With r²SCAN+rVV10 with HSE06 band edges, we obtain for Ir replacing Al in ordered In0.75Al0.25As [P-43m] (an ordered alloy) a ZPL (h⁺ capture at q = 0) of 0.68 eV, a Franck–Condon shift for hole capture at charge 0 of 0.12 eV, an average phonon energy for hole capture in charge state 0 of 20 meV, a lower bound on the Huang–Rhys factor S for hole capture in charge state 0 of 6.3, a classical hole capture barrier (q = 0) of 0.63 eV and a FWHM at 300 K of the luminescence from hole capture by a centre of charge 0 of 0.19 eV.

Calculations on an Au interstitial in ordered Ga0.125Al0.875N [Cm] (an ordered alloy) with r²SCAN with HSE06 band edges (remark: a lower state may be missing; not converged with the cell's size; a charge may not be stable) yield a ZPL (h⁺ capture at q = 0) of 4.34 eV, a Franck–Condon shift for hole capture at charge 0 of 1.20 eV and a FWHM at 300 K of the luminescence from hole capture by a centre of charge 0 of 0.72 eV.

With r²SCAN with HSE06 band edges + a polaron self-interaction correction, we obtain for Li replacing In in ordered In0.125Al0.875N [Cm] (an ordered alloy) (remark: an unsure finite-size correction) a ZPL energy for electron capture by the -1 charge state of 2.41 eV, a reorganisation energy λ for electron capture by a centre of charge -1 of 0.74 eV, an average phonon energy for electron capture in charge state -1 of 74 meV, a lower-bound Huang-Rhys factor for capture of an electron by the defect with charge -1 of 9.9, a classical barrier for electron capture by multiphonon emission at a center of charge -1 of 0.95 eV and a PL band width W(300 K) for electron capture by the -1 state of 0.58 eV.

With HSE06, we obtain for Sb replacing Ga in ordered Ga0.25Al0.75P [P-43m] (an ordered alloy) a ZPL (h⁺ capture at q = +1) of 1.18 eV, a Franck–Condon shift for hole capture at charge +1 of 0.25 eV, an average phonon energy for hole capture in charge state +1 of 41 meV, a lower bound on the Huang–Rhys factor S for hole capture in charge state +1 of 6.1, a classical hole capture barrier (q = +1) of 0.86 eV and a luminescence band maximum for radiative capture of a hole by the defect with charge +1 of 0.93 eV.

With DD-RSH-CAM, we obtain for Bi replacing Ga in ordered Ga0.5Al0.5Sb [P-4m2] (an ordered alloy) a ZPL energy for electron capture by the +1 charge state of 0.65 eV, a reorganisation energy λ for electron capture by a centre of charge +1 of 0.09 eV, a peak emission energy Eem for electron capture at charge +1 (if radiative) of 0.56 eV and a PL band width W(300 K) for electron capture by the +1 state of 0.16 eV.

With HSE06, we obtain for Nb replacing Ge in rutile germanium dioxide (remark: this method missed its lab check on levels) a ZPL (h⁺ capture at q = 0) of 2.88 eV, a Franck–Condon shift for hole capture at charge 0 of 0.86 eV, an average phonon energy for hole capture in charge state 0 of 90 meV, a lower bound on the Huang–Rhys factor S for hole capture in charge state 0 of 9.6, a classical hole capture barrier (q = 0) of 1.18 eV and a luminescence band maximum for radiative capture of a hole by the defect with charge 0 of 2.02 eV.

With DD-RSH-CAM, we obtain for Au replacing Zn in ordered ZnSe0.25S0.75 [P-43m] (an ordered alloy) (remark: this method missed its lab check on levels) a ZPL energy for electron capture by the 0 charge state of 2.38 eV, a reorganisation energy λ for electron capture by a centre of charge 0 of 0.34 eV, an average phonon energy for electron capture in charge state 0 of 28 meV, a classical barrier for electron capture by multiphonon emission at a center of charge 0 of 3.09 eV, a peak emission energy Eem for electron capture at charge 0 (if radiative) of 2.05 eV and a PL band width W(300 K) for electron capture by the 0 state of 0.33 eV.

With r²SCAN+rVV10 with HSE06 band edges, we obtain for F replacing Te in 2H-molybdenum ditelluride [P6_3/mmc] (remark: this method missed its lab check on levels) a ZPL (h⁺ capture at q = 0) of 0.79 eV, a Franck–Condon shift for hole capture at charge 0 of 0.38 eV, an average phonon energy for hole capture in charge state 0 of 15 meV, a lower bound on the Huang–Rhys factor S for hole capture in charge state 0 of 25.7, a classical hole capture barrier (q = 0) of 0.11 eV and a FWHM at 300 K of the luminescence from hole capture by a centre of charge 0 of 0.33 eV.

Calculations on Bi replacing B in zinc-blende boron phosphide with DD-RSH-CAM yield a ZPL energy for electron capture by the +2 charge state of 1.16 eV, a reorganisation energy λ for electron capture by a centre of charge +2 of 0.09 eV, a peak emission energy Eem for electron capture at charge +2 (if radiative) of 1.07 eV and a PL band width W(300 K) for electron capture by the +2 state of 0.16 eV.

With r²SCAN with HSE06 band edges, we obtain for Ca replacing Ce in ceria (CeO2) [Fm-3m] a ZPL energy for electron capture by the +1 charge state of 2.54 eV, a reorganisation energy λ for electron capture by a centre of charge +1 of 0.75 eV, an average phonon energy for electron capture in charge state +1 of 86 meV, a lower-bound Huang-Rhys factor for capture of an electron by the defect with charge +1 of 8.7, a classical barrier for electron capture by multiphonon emission at a center of charge +1 of 1.06 eV and a PL band width W(300 K) for electron capture by the +1 state of 0.62 eV.

Calculations on interstitial W in Al7BN8 [Cm] (an ordered alloy) with HSE06 (remark: a lower state may be missing; this method missed its lab check on levels) yield a ZPL energy for electron capture by the +1 charge state of 2.76 eV, a reorganisation energy λ for electron capture by a centre of charge +1 of 0.76 eV, an average phonon energy for electron capture in charge state +1 of 103 meV, a lower-bound Huang-Rhys factor for capture of an electron by the defect with charge +1 of 7.4, a classical barrier for electron capture by multiphonon emission at a center of charge +1 of 1.31 eV and a peak emission energy Eem for electron capture at charge +1 (if radiative) of 2.00 eV.

With HSE06, we obtain for Re on C's site in Si2CN4 [Aea2] (remark: a charge may not be stable) a ZPL energy for electron capture by the 0 charge state of 3.25 eV, a reorganisation energy λ for electron capture by a centre of charge 0 of 0.87 eV, an average phonon energy for electron capture in charge state 0 of 101 meV, a classical barrier for electron capture by multiphonon emission at a center of charge 0 of 1.62 eV, a peak emission energy Eem for electron capture at charge 0 (if radiative) of 2.38 eV and a PL band width W(300 K) for electron capture by the 0 state of 0.71 eV.

With HSE06, we obtain for Sb on Zn's site in MgZnSe2 [P-4m2] (an ordered alloy) a ZPL (h⁺ capture at q = 0) of 2.04 eV, a Franck–Condon shift for hole capture at charge 0 of 0.76 eV, an average phonon energy for hole capture in charge state 0 of 17 meV, a lower bound on the Huang–Rhys factor S for hole capture in charge state 0 of 43.5, a classical hole capture barrier (q = 0) of 0.55 eV and a luminescence band maximum for radiative capture of a hole by the defect with charge 0 of 1.29 eV.

With HSE06, we obtain for Ti on Al's site in luzonite Ga3AlAs4 [P-43m] (an ordered alloy) (remark: this method missed its lab check on levels) a ZPL energy for electron capture by the +1 charge state of 1.27 eV, a reorganisation energy λ for electron capture by a centre of charge +1 of 0.13 eV, an average phonon energy for electron capture in charge state +1 of 27 meV, a lower-bound Huang-Rhys factor for capture of an electron by the defect with charge +1 of 5.0, a classical barrier for electron capture by multiphonon emission at a center of charge +1 of 2.37 eV and a peak emission energy Eem for electron capture at charge +1 (if radiative) of 1.13 eV.

With DD-RSH-CAM, we obtain for a Si interstitial in ordered Mg0.25Zn0.75Se [P-43m] (an ordered alloy) (remark: a lower state may be missing; a charge may not be stable; this method missed its lab check on levels) a ZPL (h⁺ capture at q = +1) of 2.01 eV, a Franck–Condon shift for hole capture at charge +1 of 1.30 eV, an average phonon energy for hole capture in charge state +1 of 17 meV, a lower bound on the Huang–Rhys factor S for hole capture in charge state +1 of 76.3, a classical hole capture barrier (q = +1) of 0.10 eV and a luminescence band maximum for radiative capture of a hole by the defect with charge +1 of 0.71 eV.

With r²SCAN with HSE06 band edges, we obtain for interstitial Mn in InAlP2 [P-4m2] (remark: a lower state may be missing) a ZPL (h⁺ capture at q = +1) of 1.42 eV, a Franck–Condon shift for hole capture at charge +1 of 0.13 eV and a FWHM at 300 K of the luminescence from hole capture by a centre of charge +1 of 0.20 eV.

With DD-RSH-CAM, we obtain for Bi on Se's site in MgZn7Se8 [F-43m] (an ordered alloy, on the 16e site with 4 Zn neighbours at a mean 2.47 Å) (remark: this method missed its lab check on levels) a ZPL (h⁺ capture at q = -1) of 1.67 eV, a Franck–Condon shift for hole capture at charge -1 of 0.39 eV, an average phonon energy for hole capture in charge state -1 of 23 meV, a lower bound on the Huang–Rhys factor S for hole capture in charge state -1 of 16.8, a classical hole capture barrier (q = -1) of 1.06 eV and a luminescence band maximum for radiative capture of a hole by the defect with charge -1 of 1.28 eV.

Calculations on Ag replacing Ti in cubic strontium titanate with r²SCAN with HSE06 band edges yield a ZPL (h⁺ capture at q = -2) of 1.86 eV, a Franck–Condon shift for hole capture at charge -2 of 0.78 eV, an average phonon energy for hole capture in charge state -2 of 76 meV, a lower bound on the Huang–Rhys factor S for hole capture in charge state -2 of 10.2, a classical hole capture barrier (q = -2) of 0.38 eV and a FWHM at 300 K of the luminescence from hole capture by a centre of charge -2 of 0.60 eV.

With r²SCAN+rVV10 with HSE06 band edges, we obtain for Si on Cd's site in Mg3CdTe4 [P-43m] (an ordered alloy) a ZPL (h⁺ capture at q = 0) of 1.48 eV, a Franck–Condon shift for hole capture at charge 0 of 0.37 eV, an average phonon energy for hole capture in charge state 0 of 20 meV, a lower bound on the Huang–Rhys factor S for hole capture in charge state 0 of 18.2, a classical hole capture barrier (q = 0) of 0.85 eV and a FWHM at 300 K of the luminescence from hole capture by a centre of charge 0 of 0.33 eV.

With r²SCAN with HSE06 band edges, we obtain for Cu on La's site in hexagonal La2O3 [P-3m1] (remark: this method missed its lab check on levels) a ZPL energy for electron capture by the -1 charge state of 2.83 eV, a reorganisation energy λ for electron capture by a centre of charge -1 of 1.91 eV, an average phonon energy for electron capture in charge state -1 of 38 meV, a lower-bound Huang-Rhys factor for capture of an electron by the defect with charge -1 of 50.6, a classical barrier for electron capture by multiphonon emission at a center of charge -1 of 0.11 eV and a PL band width W(300 K) for electron capture by the -1 state of 0.80 eV.

With HSE06, we obtain for a Ru interstitial in rutile magnesium fluoride (remark: a lower state may be missing; this method missed its lab check on levels) a ZPL (h⁺ capture at q = +1) of 5.12 eV, a Franck–Condon shift for hole capture at charge +1 of 2.39 eV, an average phonon energy for hole capture in charge state +1 of 51 meV, a lower bound on the Huang–Rhys factor S for hole capture in charge state +1 of 47.4, a classical hole capture barrier (q = +1) of 0.77 eV and a luminescence band maximum for radiative capture of a hole by the defect with charge +1 of 2.72 eV.

With r²SCAN with HSE06 band edges, we obtain for interstitial Fe in B-Nb2O5 [C2/c] (remark: a lower state may be missing) a ZPL (h⁺ capture at q = +2) of 2.65 eV, a Franck–Condon shift for hole capture at charge +2 of 0.97 eV, an average phonon energy for hole capture in charge state +2 of 61 meV, a lower bound on the Huang–Rhys factor S for hole capture in charge state +2 of 15.9, a classical hole capture barrier (q = +2) of 0.73 eV and a FWHM at 300 K of the luminescence from hole capture by a centre of charge +2 of 0.63 eV.

Calculations on Mo replacing Ge in ordered GeSe0.25S0.75 [P-1] (an ordered alloy, on the 2i site with 3 S neighbours at a mean 2.44 Å) with r²SCAN+rVV10 with HSE06 band edges yield a ZPL energy for electron capture by the +1 charge state of 0.90 eV, a reorganisation energy λ for electron capture by a centre of charge +1 of 0.26 eV, an average phonon energy for electron capture in charge state +1 of 24 meV, a lower-bound Huang-Rhys factor for capture of an electron by the defect with charge +1 of 10.6, a classical barrier for electron capture by multiphonon emission at a center of charge +1 of 0.41 eV and a PL band width W(300 K) for electron capture by the +1 state of 0.28 eV.

Calculations on Co replacing In in ordered In0.25Al0.75P [P-43m] (an ordered alloy) with HSE06 (remark: this method missed its lab check on levels) yield a ZPL energy for electron capture by the 0 charge state of 2.10 eV, a reorganisation energy λ for electron capture by a centre of charge 0 of 0.21 eV, an average phonon energy for electron capture in charge state 0 of 36 meV, a lower-bound Huang-Rhys factor for capture of an electron by the defect with charge 0 of 5.9, a classical barrier for electron capture by multiphonon emission at a center of charge 0 of 4.22 eV and a peak emission energy Eem for electron capture at charge 0 (if radiative) of 1.89 eV.

Calculations on Sb replacing Zn in zinc-blende ZnS with HSE06 yield a ZPL (h⁺ capture at q = 0) of 2.24 eV, a Franck–Condon shift for hole capture at charge 0 of 0.65 eV, an average phonon energy for hole capture in charge state 0 of 24 meV, a lower bound on the Huang–Rhys factor S for hole capture in charge state 0 of 26.8, a classical hole capture barrier (q = 0) of 0.98 eV and a luminescence band maximum for radiative capture of a hole by the defect with charge 0 of 1.59 eV.

With r²SCAN with HSE06 band edges, we obtain for vanadium replacing Ta in anosovite-type tantalum(V) nitride (on the 8f site with 6 N neighbours at a mean 2.09 Å) (remark: this method missed its lab check on levels) a ZPL energy for electron capture by the +4 charge state of 1.34 eV, a reorganisation energy λ for electron capture by a centre of charge +4 of 0.59 eV, an average phonon energy for electron capture in charge state +4 of 60 meV, a classical barrier for electron capture by multiphonon emission at a center of charge +4 of 0.24 eV and a PL band width W(300 K) for electron capture by the +4 state of 0.49 eV.

Calculations on Pd replacing La in rhombohedral perovskite lanthanum aluminate with HSE06 yield a ZPL energy for electron capture by the -1 charge state of 3.10 eV, a reorganisation energy λ for electron capture by a centre of charge -1 of 1.43 eV, an average phonon energy for electron capture in charge state -1 of 60 meV, a classical barrier for electron capture by multiphonon emission at a center of charge -1 of 0.49 eV, a peak emission energy Eem for electron capture at charge -1 (if radiative) of 1.67 eV and a PL band width W(300 K) for electron capture by the -1 state of 0.76 eV.

With r²SCAN with HSE06 band edges + a polaron self-interaction correction, we obtain for Sc on Zr's site in HfZrO4 [P-1] (an ordered alloy) (remark: a charge may not be stable; this method missed its lab check on levels) a ZPL energy for electron capture by the 0 charge state of 4.54 eV, a reorganisation energy λ for electron capture by a centre of charge 0 of 1.07 eV, an average phonon energy for electron capture in charge state 0 of 51 meV, a lower-bound Huang-Rhys factor for capture of an electron by the defect with charge 0 of 20.9, a classical barrier for electron capture by multiphonon emission at a center of charge 0 of 2.83 eV and a PL band width W(300 K) for electron capture by the 0 state of 0.63 eV.

With DD-RSH-CAM, we obtain for Na replacing In in ordered In0.25Al0.75As [P-43m] (an ordered alloy) (remark: not converged with the cell's size) a ZPL energy for electron capture by the -1 charge state of 1.34 eV, a reorganisation energy λ for electron capture by a centre of charge -1 of 0.30 eV, an average phonon energy for electron capture in charge state -1 of 30 meV, a lower-bound Huang-Rhys factor for capture of an electron by the defect with charge -1 of 10.3, a classical barrier for electron capture by multiphonon emission at a center of charge -1 of 0.88 eV and a peak emission energy Eem for electron capture at charge -1 (if radiative) of 1.04 eV.

Calculations on a Si interstitial in rhombohedral bismuth telluride [R-3m] with r²SCAN+rVV10 with HSE06 band edges (remark: a lower state may be missing; this method missed its lab check on levels) yield a ZPL (h⁺ capture at q = +3) of 0.49 eV, a Franck–Condon shift for hole capture at charge +3 of 0.21 eV, an average phonon energy for hole capture in charge state +3 of 14 meV, a lower bound on the Huang–Rhys factor S for hole capture in charge state +3 of 14.9, a classical hole capture barrier (q = +3) of 0.09 eV and a FWHM at 300 K of the luminescence from hole capture by a centre of charge +3 of 0.25 eV.

Calculations on interstitial Pd in Al2SbAs [P-4m2] (an ordered alloy) with HSE06 (remark: a lower state may be missing; this method missed its lab check on levels) yield a ZPL energy for electron capture by the +1 charge state of 1.10 eV.

With r²SCAN+rVV10 with HSE06 band edges, we obtain for F replacing Te in cubic cadmium telluride (remark: this method missed its lab check on levels) a ZPL (h⁺ capture at q = -1) of 0.86 eV, a Franck–Condon shift for hole capture at charge -1 of 0.42 eV and a classical hole capture barrier (q = -1) of 0.12 eV.